First-principles data

r2SCAN predicts that the (101̄4) surface of hexagonal CTa₂ in P6₃/mmc has a surface energy of 2.83 J/m².